- KCa3(CO3)2F3 (No. 150): r2SCAN density ρ 2.79 g/cm^3, cohesive energy of the solid 5.55 eV per atom